Calculated properties

HSE06//r2SCAN+rVV10 run on hydroxylated monoclinic ZrO2 (001) slab, 7.5 bridging OH per nm², 0.9 OH per nm² replaced by Br, cell area 1.07 nm² finished: shift of the vacuum level from the unmodified surface, relative to the potential deep in the slab = 0.40 eV
rev-vdW-DF2//r2SCAN+rVV10 run on F-covered monoclinic ZrO2(-111), 18.0 F atoms/nm², reaction Zr(HCOO)4* → Zr vacancy + Zr(HCOO)4(g) at a top Zr atom (originally bonded to 6 F; already out on the surface, 6.4 Å from its lattice site), reconstructed surface, 1.33 nm² cell (remark: not checked against measurements; the last uptake includes an O atom's return to its site; the surface has many rebuilt forms, and lower ones may exist; the surface is metastable, as it has a lower form) finished: E_des(etch product) = 3.47 eV
r2SCAN+rVV10 on rev-vdW-DF2 geometries run on bare Cu(111), ordered monolayer of the alcohol C10H5F17O (R-OH → RO* + ½ H2, R = 1H,1H,2H,2H-perfluorodecyl), 2.6 molecules per nm², 1 per cell (remark: this kind of calculation missed its lab check; such changes were mostly too negative) finished: coating-induced work function change = 0.11 eV
rev-vdW-DF2 run on clean Re(0001), ordered monolayer of the thiol C12H26S (R-SH → RS* + ½ H2, R = dodecyl), 2-molecule cell, 4.36 molecules/nm² (remark: this kind of calculation missed its lab check; such changes were mostly too negative) finished: coating-induced work function change = -1.66 eV
r2SCAN-D4//ωB97X-D3(BJ) run on the product complex of the gas-phase abstraction NbCl5 + GeH3 → NbCl4 + GeH3Cl, doublet (remark: not checked against measurements) finished: enthalpy minus the summed enthalpies of the isolated reactants, all at 298 K = -117.7 kJ/mol
r2SCAN+rVV10//rev-vdW-DF2 run on Ni(PF3)4 adsorbed on the mixed aluminum/nickel-terminated (110) face of NiAl already covered with 7.3 CH3 species per square nanometer, A = 1.64 nm² (remark: the same calculation in rev-vdW-DF2 missed its lab check on clean surfaces) finished: adsorption energy, with more negative values meaning stronger binding = -0.68 eV, change in adsorbate binding energy from the clean surface (positive = weakened, negative = strengthened) = -0.16 eV
r2SCAN with a full core hole run on gallium zinc oxide (amorphous, 1 Ga per 1 Zn), O atom (neighbours Ga at 1.81 Å (which has 4 O), Zn at 1.87 Å (4 O), Zn at 2.07 Å (5 O); 2.63 Å from the defect) at an O vacancy (charge +2; the missing O was bonded to 2 Ga and 2 Zn; nearest metals Ga at 2.2 Å, Zn at 2.4 Å, Zn at 2.5 Å, Ga at 2.6 Å and Ga at 3.2 Å), 1 eV line broadening, absolute energy scale set by the measured peak of ZnO (remark: such values missed their lab check; a learned potential made the glass) finished: leading-edge position of the O K-edge XAS at σ_abs = 0.25 Mb = 531.56 eV, spectral centroid Ec of the oxygen K-edge absorption in the range 528 to 548 eV = 538.60 eV, X-ray absorption peak energy Ep (O K edge, 1st of 3 peaks) = 534.9 eV, absorption peak position E_peak at the O K edge (peak 2 of 3) = 541.5 eV, position of the 3rd of 3 oxygen K-edge X-ray absorption peaks = 546.1 eV
CCSD(T)//ωB97X-D3(BJ) run on gas-phase ion-pair formation e⁻ + AsMe2(OSiMe3) → AsMe(OSiMe3)⁺ + CH3⁻ + e⁻ (remark: not checked against measurements) finished: thermodynamic threshold (T = 0 K) = 9.79 eV
harmonic transition-state theory on rev-vdW-DF2 run on reaction Ru(cymene)(tmm)* → Ru(cyclo[C(C(CH3)2)CHCHC(CH3)CHCH])(tmm)* + H* on Ru(0001) precovered with 7.5 NH per nm², 1.59 nm² cell, cymene: p-cymene, tmm: trimethylenemethane (remark: this method missed its lab check on clean surfaces' barriers; the layer has a lower arrangement that the search missed; may be too fast, as any rise to the separated fragments isn't counted) finished: decadic logarithm of the forward rate coefficient in s⁻¹ at 200 °C = 3.4, decadic logarithm of the forward rate coefficient in s⁻¹ at 300 °C = 4.9, decadic logarithm of the forward rate coefficient in s⁻¹ at 400 °C = 6.0
r2SCAN on HSE06 geometries run on w-AlN, point defect Ir_Al, charge +1, spin 1/2, about C1 symmetry, nucleus: Al with 4 N at 1.88 to 1.89 Å, 3.23 Å from the atom with the most spin (remark: the isotropic part lacks core polarization) finished: a_iso(²⁷Al) = 24.5 MHz, ²⁷Al dipolar hyperfine coupling b (A∥ = a_iso + 2b) = 2.18 MHz
harmonic transition-state theory on optB88-vdW//rev-vdW-DF2 run on reaction Co(iPr-amd)2* → Co(iPr-amd)* + iPr-amd* on Si-terminated CoSi2(111) precovered with 5.4 Cl per nm², 1.49 nm² cell, iPr-amd: N,N'-diisopropylacetamidinate (remark: the same calculation in rev-vdW-DF2 missed its lab check on clean surfaces' barriers; a lower path may have been missed; may be too fast, as any rise to the separated fragments isn't counted) finished: log10(reaction probability per collision from the gas) at 300 °C, site blocking by the layer ignored = -3.8
ωB97M-V//ωB97X-D3(BJ) run on gaseous NbF4(OiPr), name: tetrafluoro(isopropoxo)niobium (remark: the ion is at best metastable) finished: energy change of the cation on relaxation from the neutral geometry = -1.60 eV
optB88-vdW//rev-vdW-DF2 run on bond-breaking step that turns adsorbed Hf(NH)Br3 into adsorbed Hf(NH)Br2 plus bromine adatom on Hf/N-terminated HfN(100) (remark: the same calculation in rev-vdW-DF2 missed its lab check) finished: forward barrier Ea,fwd, referenced to the adsorbed reactant = 0.69 eV
DFT (r2SCAN) run on Ge3≡Ge• dangling bond near the GeO2/Ge(001) interface, 1.5 Å into the Ge from interface 2, total charge 0, reaction: Ge• + H2O → Ge-OH + H (remark: one path at one site in one model; the end is hardly a minimum; not checked against measurements) finished: final-state energy on the reaction path, measured from the unreacted neutral dangling bond and isolated H2O = 1.43 eV
DFT (LDA) run on lanthanum-substituted HfO2 in the polar oIII phase (Pca2_1, 12.5 cat.% dopant aggregated on neighboring cation sites, compensated by V_O on 3.12% of the O sublattice), no applied stress or strain, modeled with a Hf28La4O62 cell (remark: not checked against measurements; the polar phase is strongly distorted) finished: calculated Eg (counting any defect levels) = 4.02 eV
r2SCAN+rVV10 run on SnSe2 monolayer on a polar CuBiP2Se6 monolayer, (√3×√3)R30° on (1×1), polar layer strained to fit, with SnSe2 on its Cu-free face and its dipole pointing away from that face (remark: not checked against measurements) finished: interlayer binding energy Eb = 15.84 meV/Å², spacing of the atomic planes bounding the van der Waals gap = 3.190 Å, electrostatic potential jump across the slab, top minus bottom vacuum = -0.392 V, sheet density of electrons donated to SnSe2 by the polar layer = 3.74 ×10¹² cm⁻²
HSE06 (relaxed in HSE06) run on N on O's site in amorphous In-Ga-Zn oxide (In:Ga:Zn = 5:1:3), at an O site originally bonded to Zn at 1.91 Å, Zn at 1.99 Å, In at 2.25 Å (remark: a learned potential made the glass; not checked against measurements, and a related check on crystals missed; one site in one model) finished: effective electron–electron correlation energy U = -0.70 eV
r2SCAN ΔSCF run on cubic Sc2O3 (space group Ia-3), F on O's site next to F on O's site, charge -2, atom: F with 3 Sc at 2.04 to 2.19 Å, 1 F at 2.38 Å and 2 O at 2.59 to 2.64 Å, part of the defect (remark: such values missed their lab check, which had only other elements) finished: F 1s core-level binding energy shift relative to substitutional F on the O site in charge state +1 = -1.36 eV, initial-state contribution to the F 1s core-level shift relative to substitutional F on the O site in charge state +1 = -1.32 eV, final-state screening term in ΔEB(F 1s) relative to F_O(q = +1) = -0.04 eV
B3LYP-D4/C-PCM run on silicon cluster SiH2(SiH3)-H: Si-H cleavage by aqueous HF2⁻ with NH4⁺, with 3 extra water molecules treated explicitly, 1 mol L⁻¹ preassembled etchant, via an associative pathway (remark: this method missed its lab check) finished: Gibbs free energy rise ΔG (25 °C, between the two barrier-defining points of ωB97M-V) = 89.7 kJ/mol
DFT (r2SCAN) run on amorphous In-Zn oxide (In:Zn = 2:1), O atom (bonded to 2 In and 2 Zn; 2.99 Å from the defect) at two interstitial H from a split H2 (charge 0; as one H on metal and a hydroxyl; the metals nearest to either H are Zn at 1.6 Å, Zn at 1.7 Å, In at 2.6 Å, Zn at 2.6 Å and In at 2.6 Å) (remark: such values missed their lab check; a learned potential made the glass) finished: electric quadrupole coupling constant C_Q of the O-17 nucleus = 1.80 MHz, asymmetry ηQ of the quadrupole coupling tensor = 0.06
DFT (r2SCAN) run on hexagonal La2O3, (N_O–Hf_La) defect complex, charge -2, at a 4-fold site of O, C1 but nearly Cs symmetry, local vibrational mode: the highest of 2, mainly a stretch of Hf-N (remark: its lab check passed, but had no case like this) finished: harm. freq. = 699 1/cm, harmonic wavenumber after ¹⁴N → ¹⁵N isotopic substitution at the defect N atom = 683 1/cm
r2SCAN+rVV10 run on non-crystalline HfO2 with 6.7 F atoms per square nanometre, ligand transfer F* + Sn(acac)2 → acac* + SnF(acac), which hands acac to a top Hf atom (originally bonded to 5 F and 1 O), cell area 1.19 nm² (remark: this method missed its lab check on barriers; a higher saddle may lie on the way; a lower path may exist; a more strongly bound state lies off this path; one patch of a glass that a learned potential made; the saddle may be that of another motion; the surface is metastable, as it has a lower form) finished: overall barrier height with desorption, max(Ej − Ei) for state j after state i = 1.05 eV
rev-vdW-DF2 run on AlMe2(OiPr) adsorbed on bare Al(111), coverage 0.91 per nm², intact (remark: the same calculation in r2SCAN+rVV10 missed its lab check; counts from the monomer, though the vapour can be largely dimers) finished: Ead (negative values indicate attraction to the surface) = -1.54 eV
ωB97M-V//ωB97X-D3(BJ) run on gaseous As(OtBu)2, name: bis(tert-butoxo)arsenic (remark: not checked against measurements) finished: ionization energy (adiabatic) = 6.37 eV
r2SCAN with HSE06 band edges run on rutile GeO2, point defect Nb_Ge, each chemical potential set to the energy per atom of the pure element (remark: not checked against measurements) finished: midgap formation energy = -3.18 eV, favoured charge state with the Fermi energy at the middle of the band gap = 1 e
DFT (r2SCAN) run on crystalline silicon (Fd-3m) with 7.7×10²⁰ cm⁻³ of zinc impurities occupying 1.56% of the lattice sites, ordered array of charge-neutral dopants, undoped r2SCAN cell parameters, dopant point group -43m (remark: not checked against measurements) finished: average Zn nearest-neighbor distance = 2.375 Å, magnitude of the Zn off-centring from the lattice site = 0.00 Å, mean radius R1 of the replaced atom's first coordination shell in the dopant-free host = 2.357 Å
DD-r2SCAN run on sapphire (Al2O3), (V_O–Ge_Al) defect complex, spin-polarized, total moment 0 μB at charge state +3 and 1 μB at charge state +2, not the lowest-energy structure but a metastable one at charge state +2 (remark: one charge is never the lowest (negative U); the pair isn't bound at some charges) finished: transition level ε(3+/2+) measured from the VBM = 3.89 eV, transition level ε(3+/2+) measured down from the CBM = 6.26 eV
PBE0-D3(BJ)/SMD//B3LYP-D4 with no outer waters run on aqueous conversion of [VO2(C2H4O2)2(H2O)2]⁺ (distorted octahedral, singlet, ligand bound by 2 carboxyl O, protonated at carboxyl O ×2) to [VO2(C2H4O2)2(H2O)]⁺ (trigonal bipyramidal, singlet, ligand bound by 2 carboxyl O, protonated at carboxyl O ×2), balanced by liquid water; ligand, in any protonation state: acetate (remark: not checked against measurements) finished: ΔG⦵ at 25 °C = 2.9 kJ/mol
ωB97M-V//r2SCAN+rVV10 run on β-Ga2O3(010), hydroxylated, terminal OH 5.8 nm⁻², bridging OH 5.8 nm⁻², reaction O-GaEt2* + O3 → O-GaEt(CH2CH2-OOOH)* (oxidant's insertion; following O-H* + GaEt3 → O-GaEt2* + C2H6; the grafted Ga is bonded to one O and one OH of the surface), surface supercell of 1.37 nm² (remark: not checked against measurements; a higher saddle may lie on the way; a lower path may exist; an electron probably moves on adsorption; one determinant describes ozone poorly; the surface has already gained unpaired spins) finished: surface reaction barrier from the adsorbed reactant, E_act = 1.80 eV
DFT (PBEsol) run on (101) surface of α-cristobalite SiO2 with 4.9 Q³ silanols/nm², band of the bend of OH bonded to Hf and Si (one mode per cell) at the reacting site after the step Ge-O-H* + Hf(NMe2)4 → Ge-O-Hf(NMe2)3* + HNMe2 (earlier: GeCl4 binds at O-H and loses Cl as HCl, then H2O replaces the grafted group's Cl with OH, releasing HCl (three times)), simulation cell of 1.6 nm² (remark: not checked against measurements; the product may have lower forms; rough, from few k-points) finished: integrated IR absorption intensity per cell, summed over both in-plane polarisations = 12 km/mol
ωB97M-V//r2SCAN+rVV10 run on fluorinated anatase TiO2(101) surface bearing 10.3 F per nm², reaction TiH* + F* + H2(g) → TiH2* + HF(g) at a top Ti atom (originally bonded to 4 O and 2 F), cell area 1.16 nm² (remark: not checked against measurements; a state may be metastable) finished: reaction energy for uptake of the ligand = 1.48 eV
optB86b-vdW on r2SCAN geometries run on cubic Ni3Si (space group No. 221), vacancy-assisted Ir migration, on the Ni sublattice, in a pair with one Ni vacancy (remark: not checked against measurements) finished: solute–vacancy binding enthalpy at 0 K (positive when the pair is bound) = 0.16 eV